[HSEsol] IrCu2Al4 [Cmmm, no. 65]: density of states within about 0.4 eV of the Fermi energy = 0.177 states/eV per atom
[LDA] RuPtNi2 (100) surface [I-4m2, no. 119], slab thickness = 7.3 Å: E_vac − EF = 5.51 eV
[PET-OMat-S (machine-learned potential)] Zr2NbSb [P4/mmm, no. 123]: cell volume per atom = 21.3 Å^3/atom
[LDA] BaCu2InS4 [I-42m, no. 121], neutral In antisite on the Ba site, 32-atom supercell (remark: doubtful: the average over energy may be far from the value at the Fermi level itself, and can even change the other way): density of states within about 0.4 eV of the Fermi energy = 0.351 states/eV per atom
[M06] Sb2Ge2O7 [C2/m]: calculated VBM–CBM gap = 3.46 eV
[r²SCAN] GaAl3As2Sb2 [P-4m2, no. 115], neutral Al antisite on the As site, 32-atom supercell: calculated widest band gap in the vicinity of the Fermi level = 0.848 eV, calculated gap between the highest occupied and lowest unoccupied levels = 0.000 eV
[GGA-PBEsol] Ag2Cu2In [R-3m, no. 166]: lowest zone-center optical phonon frequency (negative if imaginary) = 43.71 cm⁻¹
[SCAN] Y3ScRh4Te4 [P-43m, no. 215]: harmonic average of the effective mass of holes over crystal directions = 0.134 m₀
[HSE06] Ge4Si7C [R3, no. 146], neutral Si vacancy (site 3 of 5), 24-atom supercell (remark: doubtful: the moment doesn't fit the electron count, so bands are partly filled on this k-mesh): calculated gap between the highest occupied and lowest unoccupied levels = 0.000 eV, total magnetization of the cell = 1.25 Bohr magnetons, maximum spin magnetic moment on a single atom = 0.188 Bohr magnetons
[GGA-PBEsol] Nb2MoGa2 (101) surface [P4/mbm, no. 127], slab thickness = 10.9 Å: surface energy per unit area = 2.54 J m⁻²
[DD-r2SCANH] Bi2Ge3O9 [P6_3/m, no. 176], Fe-for-Ge substitution, substitution level 1/6: calculated widest band gap in the vicinity of the Fermi level = 2.684 eV, calculated gap between the highest occupied and lowest unoccupied levels = 2.659 eV, total magnetization of the cell = 4 Bohr magnetons, maximum spin magnetic moment on a single atom = 3.485 Bohr magnetons
[r2SCAN+rVV10] n = 2 Ruddlesden–Popper Sr3Ti2O7, Pb-for-Sr substitution (12-fold site), substitution level 1/12 (remark: doubtful: it includes the strain energy of another functional's geometry): substitutional energy = 4.70 eV